Simulation summary

r²SCAN predicts that Sc3SiC4 (Immm, #71) (no spin) has a shear elastic modulus of 145 GPa and a Young modulus of 346 GPa.

r²SCAN gives RhCoSrSi2 (I-4m2, #119) a shear elastic modulus of 67 GPa and a Young modulus of 160 GPa.

r2SCAN+rVV10 gives Mn3CoTlO8 (R-3m, #166) a shear elastic modulus of 33 GPa and a Young modulus of 85 GPa.

r²SCAN gives Ni6Sn2Ge (P-62m) (no spin) a shear elastic modulus of 37 GPa and a Young modulus of 103 GPa.

r²SCAN predicts that VMgO2 (R-3m, #166) has a shear elastic modulus of 121 GPa and a Young modulus of 296 GPa.

r²SCAN gives AuGdSi (P-6m2, #187) a shear elastic modulus of 50 GPa and a Young modulus of 129 GPa.

r²SCAN gives WBO4 (I41/a) a shear elastic modulus of 182 GPa and a Young modulus of 466 GPa.

r²SCAN predicts that Ti2Mg2Li3B2 (P-6m2, #187) has a shear elastic modulus of 29 GPa and a Young modulus of 73 GPa.